First-principles data

At the LAK on r2SCAN geometries level, an O atom (bonded to 1 In and 2 Zn at 1.92 to 2.02 Å) in amorphous In-Ga-Zn-O (In:Ga:Zn = 2:3:1) (defect-free, quenched sample 4) (remark: such values missed their lab check; a learned potential made the glass) shows a ¹⁷O quadrupole coupling C_Q (eQV_zz/h) of 4.03 MHz.

According to ωB97M-V/SMD//B3LYP-D4, the aqueous cleavage of the Si-O bond of Si(OH)3-OB(OH)3⁻ (a cluster model of borosilicate glass) by HO2⁻ (keeping its O-O bond) (3 further explicit waters, etchant at 1 mol/L, associative path) (remark: this method missed its lab check; continuum solvation is poor at so high a charge) has a Gibbs free energy of association of the separated reactants into the reactant complex at 25 °C of 0.4 kJ/mol, a free energy of the Si–O bond-forming transition state TS1 relative to the isolated reactants at 25 °C of 34.8 kJ/mol, a free energy of the adduct intermediate relative to the isolated reactants at 25 °C of 23.6 kJ/mol, a Gibbs energy change from the separated reactants to transition state 2 (Si–O bond scission accompanied by 2 hydrogen transfers) at 25 °C of 63.2 kJ/mol and a free energy of the product complex with respect to the isolated reactants at 25 °C of 16.3 kJ/mol.

At the rev-vdW-DF2 level, an ordered monolayer of the carboxylic acid C13H23F3O2 (R-COOH → RCOO* + H*, R = 12,12,12-trifluorododecyl, H* on a surface anion) on pristine AlN(101̄0) (2.59 molecules per nm², 2 per cell) (remark: this kind of calculation missed its lab check) shows a ML thickness (top atom of uncoated substrate to top atom of film, leaving out H) of 10.9 Å.

According to TASK, a Ga vacancy near the interface of Al2SiO5 on GaN(0001) (6.1 Å into the GaN from interface 1, the Ga face, (0001), of GaN against Al2SiO5, at a site bonded to 4 N) (remark: one site in one model; the defect moves or rebonds away from this site; not converged with the cell's size; the same calculation in HSE06 missed its lab check) has an effective correlation energy U (negative for negative-U behavior), charge state +3 of 0.97 eV.

At the r2SCAN with semicore states level, an O atom (bonded to 3 In and 1 Zn at 1.93 to 2.18 Å) in amorphous In-Zn oxide (In:Zn = 1:1) (defect-free, quenched sample 7) (remark: such values missed their lab check; a learned potential made the glass; the sign means little, as η is near 1) shows a ¹⁷O quadrupole coupling C_Q (eQV_zz/h) of -1.79 MHz.

At the r2SCAN+rVV10 level, a single palladium adatom on the silicon (100)-(2×1) surface with one hydrogen atom bonded to every dimer atom (including any reaction with the surface) (remark: this method missed its lab check; an atom lies within the surface; it reacts with the surface, and a lower structure may well be missing) shows an energy gain on adsorption of an isolated atom, E(slab) + E(free atom) − E(adatom/slab) of 4.06 eV.

According to ωB97X-D3(BJ), the gas-phase oxidative addition PtCl2(CO) + SiHCl3 → PtH(SiCl3)Cl2(CO) has an activation entropy at 298 K and 1 bar relative to the separated reactants on the singlet surface of -182.9 J/(mol K) and a zero-point vibrational energy contribution to the enthalpy of activation from separated reactants along the singlet path of 3.2 kJ/mol.

According to ωB97M-V/SMD//B3LYP-D4, the fourth transition state in the aqueous cleavage of the Si-O bond of SiF3-OHf(OH)3 (a cluster model of a silicate of Hf) by HF with H3O⁺ (3 further explicit waters, etchant at 1 mol/L, its parts already together, associative path; at this point: Si-O breaks and H transfer) has a Wiberg bond order between the central Si and the leaving O of 0.10, a q_IAO(central Si) of 2.03 e and an IAO-derived partial atomic charge on the O being displaced of -0.80 e.